Computed values

ordered In0.75Al0.25Sb (space group I-42m, No. 121)
functional: r2SCAN + spin-orbit coupling
remark: The undoped crystal's own electrons and holes change the coefficient by 10 μV/K or more up to 10¹⁸ per cm³ at 600 K and up to 10¹⁹ at 900 K, and the second set's often at heavier doping and lower temperature too. Those values, of which some even have their sign reversed, hang on the gap, and on giving electrons and holes the same relaxation time. r2SCAN usually makes a gap too narrow. HSE06 gives these bands a gap of 0.64 eV
electrical conductivity per relaxation time σ/τ of the undoped material at 300 K: 0.00047 ×10¹⁸ per Ω m s
electrical conductivity per relaxation time σ/τ of the undoped material at 600 K: 0.054 ×10¹⁸ per Ω m s
electrical conductivity per relaxation time σ/τ of the undoped material at 900 K: 0.32 ×10¹⁸ per Ω m s